First-principles data

When a C atom (bonded to 3 H and N; C-N 1.45 Å; one of 2 alike) of intact adsorbed Hf(NEtMe)4 on fluorinated monoclinic HfO2(-111) surface (18.3 F/nm²) (0.76 nm⁻² coverage) is calculated with r2SCAN ΔSCF on r2SCAN+rVV10 geometries (remark: its lab check passed, but had no case like this; the surface is metastable, as it has a lower form; a bond of the surface opens), the C 1s BE (vs. E_vac of the adsorbate-free surface, one-point calibration to experiment) is 291.94 eV.
We ran HSE06+D3(BJ) + transition-state theory with a kT/h prefactor on a regular O atom near the interface of amorphous Al2O3 on SnO(001) (3.8 Å into the amorphous Al2O3 from interface 2, total charge +1, reaction: O-H → H on another O, sought towards the channel's middle) (remark: one path at one site in one model; an end point may not be fully relaxed; not checked against measurements) and found that its base-10 logarithm of the zero-point-corrected forward rate in s⁻¹ at 125 °C is 2.7 and its base-10 logarithm of the zero-point-corrected forward rate in s⁻¹ at 400 °C is 7.1.
When the etch step *InCl2 + HCl(g) → *InCl2-Cl + H (on 1 O) (HCl splitting its H-Cl bond; once the site has reacted with 2 HCl) on pristine bixbyite In2O3(111) (simulation box with 1.78 nm² in-plane area) is calculated with RPBE//r2SCAN+rVV10 (remark: not checked against measurements; the reference surface relaxed to a lower form), the intrinsic activation barrier (referenced to the adsorbed reactants) is 0.17 eV and the TS energy relative to isolated reactants is 0.01 eV.
We ran PBEsol on boron monoarsenide (space group F-43m) (shear plane (001), shear direction [100], remaining stresses zero) (remark: not checked against measurements) and found that its γ_eng at τ_peak is 35 %.
We ran r2SCAN with a full core hole on an O atom (neighbours Ga at 1.85 Å (which has 4 O), In at 2.21 Å (6 O), In at 2.21 Å (6 O), Ga at 2.22 Å (5 O)) in amorphous In-Ga-Zn oxide (In:Ga:Zn = 3:2:1) (defect-free, quenched sample 4, 1 eV broadening, energy scale calibrated to ZnO's measured peak) (remark: not checked against measurements; a learned potential made the glass) and found that its O K-edge absorption cross section at the 1st of 3 peaks is 0.93 Mb, its absolute height of the 2nd of 3 peaks in the oxygen K-edge absorption spectrum is 0.90 Mb and its peak absorption cross section σ_peak at the oxygen K edge (3rd peak out of 3) is 0.52 Mb.
When a surface Ta atom (bonded to 10 Ta, and to Al of the adsorbate; level with the adsorbate-free surface's top heavy atom) beside reacted AlMe3 (split into C2H5Al (on Ta), H (on Ta) and CH3 (on Ta)) on pristine Ta(110) (0.81 nm⁻² coverage) is calculated with r2SCAN ΔSCF on r2SCAN+rVV10 geometries (remark: its lab check passed, but had no case like this; other products may be lower), the Ta 4f7/2 core-level binding energy relative to E_F (calibrated against one experimental peak) is 21.67 eV, the Ta 4f7/2 binding energy shift relative to the substrate peak is 0.11 eV, the initial-state contribution to the substrate-referenced tantalum 4f7/2 binding-energy shift is 0.15 eV and the final-state (screening) contribution to the Ta 4f7/2 binding energy shift from the substrate line is -0.04 eV.
When Ca diffusing by the vacancy mechanism in zirconium disilicide (space group Cmcm) (on Si's site, paired with a Si vacancy, axes c < a < b) is calculated with optB86b-vdW on r2SCAN geometries (remark: not checked against measurements), the impurity–vacancy binding energy (positive if attractive) is 1.01 eV.
We ran r2SCAN+rVV10//rev-vdW-DF2 on the reaction BH3* → BH2* + H* on Ir(111) precovered with 2.5 Me-amd per nm² (1.61 nm² cell, Me-amd: N,N'-dimethylacetamidinate) (remark: the same calculation in rev-vdW-DF2 missed its lab check on clean surfaces' barriers; no saddle was found on the path; further bonds break past the saddle) and found that its ΔE_max of the proposed path vs. adsorbed reactant is 0.00 eV and its height of the proposed path's energy maximum above the individually adsorbed products is 0.04 eV.
We ran r2SCAN-D4/SMD//B3LYP-D4 on the aqueous cleavage of the Si-O bond of Si(OH)2-O in the ring Si(OH)2O(SiH2O)2 (a cluster model of strained SiO2) by HO2⁻ (keeping its O-O bond) (associative pathway, 3 additional explicit waters, etchant concentration 1 mol/L) (remark: this method missed its lab check; the change with temperature is unreliable) and found that its base-10 logarithm of the per-bond Eyring rate in s⁻¹ at 80 °C and an etchant concentration of 1 mol L⁻¹ is 4.8.
When in-diffusion of F at Mo/Si-terminated tetragonal MoSi2(110) (the most weakly bound atom of an adsorbed layer of 5.6 F atoms/nm² (3 per cell), with the others left on the surface, from its most stable site on the surface to that 2.15 to 4.3 Å deep) is calculated with r2SCAN+rVV10 + harmonic transition-state theory on rescaled rev-vdW-DF2 geometries and vibrations (remark: not checked against measurements; a lower route may have been missed; rough, as the saddle is mainly a motion of other atoms; the saddle leads to a state with a displaced host atom), the log₁₀(k/s⁻¹) at 200 °C is -45.4, the log₁₀(k/s⁻¹) at 300 °C is -35.4 and the log₁₀(k/s⁻¹) at 400 °C is -28.3.
We ran PBEsol molecular dynamics on one impact of a neutral 25 eV Ar atom on bare Cu(100) surface (θ = 0°, trajectory passing 0.95 Å from one outermost Cu and 1.75 Å from a second outermost Cu, substrate at 0 K) (remark: not checked against measurements; one trajectory, not a mean) and found that its kinetic energy retained by the reflected argon is 2.89 eV and its percentage of initial kinetic energy retained by the reflected argon is 11.5 %.
When a regular Hf atom (as a self-trapping site) near the interface of HfO2/SiO2 on Si(110) (0.5 Å into the amorphous SiO2 from interface 3, the second interface of SiO2 with HfO2, at a site bonded to 5 O, Fermi level at the VBM of Si) is calculated with r²SCAN (remark: one site in one model; not checked against measurements), the relative formation energy at q = 0, referenced to the neutral site as built is 0.00 eV.
We ran optB86b-vdW on a bilayer of GaSe-type Ga2SeTe (Te-Ga-Ga-Se from the bottom) on ZrSe2 sliding from AbC AccA to AbC BaaB stacking (stacking listed bottom to top, anions in uppercase, layers strained to a common in-plane lattice constant) (remark: not checked against measurements; rough, as the gap is nearly or fully closed; sensitive to the choice of valence shells) and found that its interlayer binding energy (in AbC AccA stacking) is 21.71 meV/Å², its energy barrier to sliding out of AbC AccA stacking is 28.90 meV per unit cell, its sliding barrier per area out of AbC AccA stacking is 2.253 meV Å⁻², its ΔE_slide out of AbC BaaB stacking is 5.79 meV per unit cell and its ideal interlayer shear strength for sliding from AbC AccA stacking is 416 MPa.
We ran PBEsol on wurtzite GaN with Li on 8.33% of the cation sites and Ti on 16.7% of the cation sites (stress-free, one quasi-random Ga36Ti8Li4N48 cell) (remark: not checked against measurements) and found that its static dielectric tensor component ε_11 = ε_22 at constant strain (3 ∥ c) is 11.75 and its ε_∥(0) for E ∥ c at fixed strain is 13.36.
When an Er substitutional on Zn in Mg1 Se2 Zn1 (space group P-4m2) (ordered alloy) is calculated with r2SCAN+rVV10 with HSE06 band edges + a hydrogenic model with r2SCAN's band mass (remark: the host's gap may be too narrow; this method missed its lab check; 4f levels left out), the (+1/0) level relative to the valence band maximum is 2.90 eV and the (+1/0) level's depth below the conduction band minimum is 0.04 eV.
When gaseous InCl3(py) (name: trichloro(pyridine)indium) is calculated with G0W0@ωB97X-D3(BJ)//ωB97X-D3(BJ) (remark: not checked against measurements), the vertical ionization energy from occupied level 8 (counted from the HOMO, degenerate levels as one) is 14.3 eV, the vertical ionization energy from occupied level 9 (counted from the HOMO, degenerate levels as one) is 14.4 eV, the vertical ionization energy from occupied level 10 (counted from the HOMO, degenerate levels as one) is 15.3 eV, the vertical ionization energy from occupied level 11 (counted from the HOMO, degenerate levels as one) is 16.2 eV, the vertical ionization energy from occupied level 12 (counted from the HOMO, degenerate levels as one) is 17.5 eV and the vertical ionization energy from occupied level 13 (counted from the HOMO, degenerate levels as one) is 17.6 eV.
When monoclinic (P21/c) HfO2 with Ti on 6.25% of the cation sites (clamped to the polar phase's (001) plane at +2% biaxial strain, in its own lowest orientation, one quasi-random Hf30Ti2O64 cell) is calculated with HSE06 on r2SCAN+rVV10 geometries (remark: not checked against measurements), the relative energy (polar Pca2_1 film = 0) is -91.3 meV per formula unit.
We ran HSE06 on a substitutional Zn atom in diamond (carbon) (charge +1, spin 3/2, about Td symmetry, nucleus: C with 3 C at 1.50 Å and 1 Zn at 1.82 Å, with the most spin, mean of 4 alike) and found that its principal ¹³C hyperfine coupling constant of smallest magnitude is 1.93 MHz, its principal ¹³C hyperfine coupling constant of intermediate magnitude is 1.93 MHz, its largest-magnitude principal component of the carbon-13 HFC tensor is 49.6 MHz and its core spin-polarisation contribution to the ¹³C Fermi contact term is -19.3 MHz.
When the etch step Cl2(g) → Cl (on the site's neighbour Si) + Cl (on the site's own Si), with the surface's Si-Si parted (the first reaction of Cl2 near the Si-Si back bond of (*O)(*Si)(*SiCl)SiCl; O inserted in one of its back bonds) on Si(100)-(2×1), with one Cl on each dimer atom (1.18 nm² cell) is calculated with r2SCAN+rVV10 (remark: its k-points omit Γ, so the gap may be too wide), the calculated band gap of the thin slab before the reaction step, including surface states is 1.71 eV, the calculated thin-slab energy gap at the reaction saddle point, taking surface states into account is 1.20 eV and the calculated thin-slab energy gap with the products still on the surface, taking surface states into account is 1.67 eV.
When one impact of a neutral 5 eV H atom on GaN(0001) at an Cl coverage of 3/4 relative to the outermost Ga atoms (incidence along the normal, b = 1.78 Å to Cl at height 1.8 Å above the top and b = 1.85 Å to Cl at height 1.8 Å above the top, aimed 0.1 Å from the highest Ga atom, slab at 0 K, depths referenced to the host's highest atom, positive below, negative above) is calculated with r2SCAN molecular dynamics (remark: one trajectory, not a mean), the E_kin of the projectile at 0.3 fs is 5.03 eV, the E_kin of the projectile at 2.3 fs is 4.98 eV, the E_kin of the projectile at 4.4 fs is 4.74 eV, the E_kin of the projectile at 6.5 fs is 4.32 eV, the E_kin of the projectile at 8.7 fs is 4.64 eV and the E_kin of the projectile at 11.4 fs is 0.22 eV.
When a native C interstitial neighboring a Sc substitutional on Si in 4H-carborundum (space group P63mc) (4H polytype, charge -2, spin 1/2, on the quasi-cubic site of Si, about Cs symmetry, nucleus: C with 4 Si at 1.86 to 1.94 Å, 2.69 Å from the atom with the most spin, mean of 2 alike) is calculated with r2SCAN on HSE06 geometries, the spin density integrated over the atom's Voronoi cell is 0.033 electrons.
When an O atom (bonded to 2 In and 1 Zn; 3.31 Å from the defect) at an O vacancy with one H 4.2 Å away (charge -1; as H on metal; the missing O was bonded to 2 In and 2 Zn; the metals nearest to the vacant site are In at 1.6 Å, Zn at 2.0 Å, Zn at 2.5 Å, In at 3.1 Å and Zn at 3.3 Å) in amorphous In-Zn oxide (In:Zn = 1:2) is calculated with r²SCAN (remark: such values missed their lab check; a learned potential made the glass; it may ionize in a larger cell; metals trap two of the electrons, and in HSE06 such forms are almost never as stable as charge +1), the C_Q(¹⁷O) is -4.13 MHz and the asymmetry parameter of the nuclear quadrupole interaction is 0.48.
We ran r²SCAN on a Sn substitutional on Si neighboring a F substitutional on O in alpha-quartz silicon(IV) oxide (space group P3221) (N↑ − N↓ equivalent to 0 μB at q = +1 and 1 μB at q = 0, higher-lying local minimum at q = +1) (remark: it has rearranged away from the named sites; such values missed their lab check) and found that its reorganisation energy λ for q = +1, starting at the q = 0 equilibrium geometry is 1.73 eV, its Huang–Rhys factor in charge state +1, starting from the geometry of charge state 0 is 83, its energy of the effective phonon mode at charge +1, 1D configuration coordinate for the +1/0 transition is 17 meV, its reorganisation energy λ for q = 0, starting at the q = +1 equilibrium geometry is 1.93 eV, its Huang–Rhys factor in charge state 0, starting from the geometry of charge state +1 is 94 and its energy of the effective phonon mode at charge 0, 1D configuration coordinate for the +1/0 transition is 17 meV.
We ran PBE0-D3(BJ)/SMD//B3LYP-D4 on Si–O bond scission in aqueous SiF3-OSiF3, a molecular model of SiO2, by H2O with the aid of H3PO4 (microsolvated by 3 extra waters, 1 mol/L etchant, associative route, not the most favorable path found) (remark: this method missed its lab check; rough, as a constrained structure stands in for a saddle; the vibrations don't confirm a saddle) and found that its activation free energy at 25 °C (largest rise from the reactants or any earlier minimum) is 37.1 kJ/mol.
When a vacancy of P next to interstitial H in zinc-blende InP (space group F-43m) (charge +1, spin 1/2, about Cs symmetry, nucleus: In with 4 P at 2.55 to 2.56 Å, 4.23 Å from the atom with the most spin, mean of 2 alike) is calculated with PBEsol on HSE06 geometries (remark: this charge is never the stable one; the isotropic part lacks core polarization), the ¹¹⁵In isotropic hyperfine constant is 153 MHz and the ¹¹⁵In dipolar hyperfine coupling T (A∥ = A_iso + 2T) is 7.05 MHz.
When a C atom (bonded to 2 O) of intact adsorbed CO2 on non-crystalline Al2O3 carrying 7.2 fluorine atoms per nm² of surface (0.90 nm⁻² coverage) is calculated with PBEsol ΔSCF on r2SCAN+rVV10 geometries (remark: not checked against measurements; one small patch, and a learned potential made the glass; the surface is metastable, as it has a lower form; less sure, as electrons probably drifted into a level that the hole pulls down), the C 1s XPS peak shift in binding energy, referenced to C with 2 bonded O neighbours in CO2 vapour is 0.65 eV.
We ran RPBE//rev-vdW-DF2 on the reaction HCOOH* → CHOH* + O* on Ru(10-15) precovered with 1.2 chd per nm² (1.69 nm² cell, chd: 1,3-cyclohexadiene) (remark: any barrier to entering the layer is left out) and found that its transition-state energy relative to the gas-phase reactant is 0.38 eV.
We ran ωB97M-V/SMD//B3LYP-D4 on the Si-Si bond rupture of Si(OH)F-Si under attack by HF (with H3O⁺) in aqueous solution, on an edge of a ten-atom cage of silicon with H caps, as on a (100) face (cluster model) (microsolvated by 3 additional H2O, c(preassociated etchant) = 1 mol/L, competing associative path, not the lowest path found) (remark: this method missed its lab check) and found that its activation free energy at 25 °C (largest rise from the reactants or any earlier minimum) is 83.0 kJ/mol.
We ran r2SCAN ΔSCF on r2SCAN+rVV10 geometries on an O atom (bonded to Ru; one of 2 alike) of intact adsorbed RuO4 on clean anatase-TiO2(101) slab (0.86 nm⁻² coverage) (remark: not checked against measurements; less sure, as electrons probably drifted into a level that the hole pulls down) and found that its O 1s core-electron binding energy shift (ΔCEBE) relative to O bound to Ru in an isolated RuO4 molecule is -1.39 eV and its final-state effect on the O 1s core-electron binding energy shift from O bonded to Ru in gaseous RuO4 is -2.21 eV.
When gaseous Ge(vinyl)4 (name: tetravinylgermane) is calculated with binary-encounter-Bethe (BEB) theory on Hartree-Fock orbitals with an ωB97M-V threshold (remark: this method missed its lab check), the peak total electron-impact ionisation cross-section is 22.7 Å².
When the bond-breaking step SiH2OCH(CH3)2* → CH3CH(CH3)O* + SiH2* on C54-TiSi2(131) (a < b < c) terminated in Si/Ti is calculated with rev-vdW-DF2 (remark: this method missed its lab check), the forward barrier E_a,fwd, referenced to the adsorbed reactant is 0.21 eV.
When a Si substitutional on Y neighboring a N substitutional on O in C-type yttrium sesquioxide (charge +3, spin 1/2, on the Y site with 6 O at a mean 2.28 Å, about C1 symmetry, nucleus: O with 1 Si at 1.66 Å and 3 Y at 2.35 to 2.59 Å, 2.61 Å from the atom with the most spin) is calculated with r2SCAN on HSE06 geometries (remark: in a test radical the isotropic part was over 25% off the all-electron value), the a_iso(¹⁷O) is -5.65 MHz and the anisotropic ¹⁷O hyperfine coupling constant b (A∥ = a + 2b) is -3.81 MHz.